Compound & Case & Method & Shortest Ga–S distance d$_{min}$ [Å] \\
\hline
one Ga atom on free-standing monolayer 1H-MoS2 with a vacancy of one Mo and three of its S neighbours (cut from the upper face) & at the transition state for passing through & r²SCAN+rVV10 & 2.75 \\